Computed values

r²SCAN predicts that MnAl2Si (P6_3/mmc) has a dip position in the reflection spectrum of 540 nm and a R_min at the reflectivity dip of 37 %.
r²SCAN gives Sr3Mg2Cu2P4 (P-3m1) a hole effective mass mh* in the (001) plane of 0.23 mₑ and a hole eff. mass (c direction) of 38 mₑ.